Calculated properties

Crystal & Space group & System & Functional & Remark & Result \\
\hline
AlSb (aluminium antimonide) & P4_2/mnm, tetragonal & p-type transport & r²SCAN with spin–orbit coupling & The undoped crystal's own electrons and holes change the coefficient by 10 μV/K or more up to 10¹⁸ per cm³ at 900 K, and the second set's often at heavier doping and lower temperature too. Those values hang on the gap, and on giving electrons and holes the same relaxation time. r2SCAN usually makes a gap too narrow. HSE06 gives these bands a gap of 1.12 eV & Seebeck coefficient S at T = 900 K and doping concentration 1e+18 cm⁻³ 529 uV/K; Seebeck coefficient S at T = 900 K and doping concentration 1e+19 cm⁻³ 396 uV/K; Seebeck coefficient S at T = 900 K and doping concentration 1e+20 cm⁻³ 215 uV/K; Seebeck coefficient S at T = 900 K and doping concentration 1e+21 cm⁻³ 88 uV/K \\
orthorhombic perovskite sodium magnesium hydride & - & p-type transport & HSE06 with spin–orbit coupling & - & Seebeck coefficient S at T = 900 K and doping concentration 1e+18 cm⁻³ 724 uV/K; Seebeck coefficient S at T = 900 K and doping concentration 1e+19 cm⁻³ 526 uV/K; Seebeck coefficient S at T = 900 K and doping concentration 1e+20 cm⁻³ 334 uV/K; Seebeck coefficient S at T = 900 K and doping concentration 1e+21 cm⁻³ 172 uV/K \\
Zr3SnO8 & P-43m & electrons & HSE06 with spin–orbit coupling & - & Seebeck coefficient S at T = 900 K and doping concentration 1e+18 cm⁻³ -836 uV/K; Seebeck coefficient S at T = 900 K and doping concentration 1e+19 cm⁻³ -638 uV/K; Seebeck coefficient S at T = 900 K and doping concentration 1e+20 cm⁻³ -440 uV/K; Seebeck coefficient S at T = 900 K and doping concentration 1e+21 cm⁻³ -249 uV/K \\
Li8N2Se & I4_1md, tetragonal & negative charge carriers (e⁻) & HSE06 with spin–orbit coupling & - & Seebeck coefficient S at T = 900 K and doping concentration 1e+18 cm⁻³ -513 uV/K; Seebeck coefficient S at T = 900 K and doping concentration 1e+19 cm⁻³ -318 uV/K; Seebeck coefficient S at T = 900 K and doping concentration 1e+20 cm⁻³ -155 uV/K \\